DFT results

[BLYP] rhombohedral CdZn₅S₆ (R3, rhombohedral), neutral interstitial sulfur, pure-element reservoirs, 24-atom supercell (remark: doubtful: it includes the strain energy of another functional's geometry): energy of formation = 2.75 eV
[PBEsol] trigonal Y₃PdIn₅ (P31m, trigonal), neutral yttrium antisite on the indium site (9-fold site), pure-element reservoirs, 27-atom supercell: energy of formation = 2.53 eV
[r2SCAN+SOC] CaAgCu4 (F-43m), neutral Ag-on-Ca antisite, 24-atom cell, from the pure elements (remark: doubtful: it includes the strain energy of another functional's geometry): energy of formation = 1.08 eV
[r2SCAN] monoclinic Ga₄Al₄N₇P (Cm, monoclinic), neutral gallium antisite on the aluminum site (site 4 of 4), pure-element reservoirs, 32-atom supercell: energy of formation = 1.89 eV
[MS-B86bl] trigonal TeP₂O₆F₂ (P3̄, trigonal), neutral interstitial oxygen, pure-element reservoirs, 33-atom supercell (remark: doubtful: it includes the strain energy of another functional's geometry): energy of formation = 1.87 eV
[MS0] rhombohedral Mg₂Cd₄ZnSe₇ (R3m, rhombohedral), neutral cadmium vacancy defect (site 3 of 4), pure-element reservoirs, 42-atom supercell (remark: doubtful: it includes the strain energy of another functional's geometry): energy of formation = 3.46 eV
[HSE06] orthorhombic Sc₅Ga₂Sn (Fmmm, orthorhombic), neutral tin vacancy defect, pure-element reservoirs, 32-atom supercell (remark: doubtful: it includes the strain energy of another functional's geometry): energy of formation = 3.79 eV
[r2SCAN] TiMo3C2N2 (P-6m2), neutral Mo vacancy (next to 3 C and 3 N), 32-atom cell, from the pure elements: energy of formation = 2.33 eV
[PET-OMAD-S (machine-learned potential)] Ge5Si11 (P3m1), neutral Ge vacancy (site 2 of 5), 64-atom cell, Si-rich: energy of formation = 2.60 eV
[r2SCAN] monoclinic Hf₆NbC₄N₃ (Cm, monoclinic), neutral nitrogen vacancy defect (site 2 of 3), pure-element reservoirs, 42-atom supercell (remark: doubtful: it includes the strain energy of another functional's geometry): energy of formation = 2.63 eV
[LAK] monoclinic Mg₃Sc₂SiO₈ (Cm, monoclinic), neutral magnesium antisite on the scandium site (site 1 of 2), pure-element reservoirs, 28-atom supercell (remark: doubtful: it includes the strain energy of another functional's geometry): energy of formation = 5.18 eV
[r2SCAN+D3(BJ)] monoclinic ordered ZrS₁.₅Te₀.₅ (C2/m, monoclinic), neutral tellurium vacancy defect, pure-element reservoirs, 36-atom supercell: energy of formation = 2.48 eV